Simulation summary

crystal & space group & system & theory & remark & result \\
\hline
interstitial H atom near the interface of Al0.5Ga0.5N strained in-plane to GaN(0001) & - & 6.3 Å into the Al0.5Ga0.5N from interface 1, the Ga face, (0001), of GaN against Al0.5Ga0.5N, bonded to 1 Ga + 1 N at charge +1, bonded to 1 Al + 2 Ga at charge -1 & DFT-HSE06 & one site in one model; its depth differs with its charge; this method missed its lab check; includes rebonding & ΔQ (+1/-1) 7.6 amu^½ Å \\
aluminum nitride & - & Al-site Re, charge -1, spin 5/2, about C3v symmetry, nucleus: Re with 4 N at 2.09 to 2.15 Å, part of the defect and with the most spin & DD-PBE0 on HSE06 geometries & - & atomic spin population (Voronoi partitioning) 3.434 electrons \\
t-ZrO2 (100) slab in vacuum (P42/nmc, 8 cation layers) & - & indexed on a 3.6 × 3.6 × 5.2 Å cell, with 1 × (O replaced by 2 F) on each face per 37 Å² cell & r2SCAN+rVV10 & not checked against measurements; it may have no barrier to the lower form; only metastable & E_rel with respect to the lowest minimum located for this film 6 meV per cation \\
diamond cubic Si & Fd-3m & Pt on Si's site next to interstitial Li, net spin 1 μB at charge 0 and 2 μB at charge -1 & DD-r2SCAN & the spin is unsure & (0/-) charge transition level above the VBM 0.86 eV; (0/-) charge transition level below the CBM 0.28 eV \\